Simulation summary

## Hf0.5Zr0.5O2 (polar orthorhombic Pca2₁) doped with Sm on 12.5% of the cation sublattice and charge-balanced by vacancies on 3.12% of O sites, zero external stress, random alloy modelled by one Hf14Zr14Sm4O62 SQS
r2SCAN+rVV10 results
remark: the polar phase is strongly distorted
effective coordination number of Sm: 7.2
mean bond distance of Sm to its bonded neighbours: 2.361 angstrom
effective coordination number of Hf: 6.5
mean bond distance of Hf to its bonded neighbours: 2.129 angstrom
effective coordination number of Zr: 6.6
mean bond distance of Zr to its bonded neighbours: 2.146 angstrom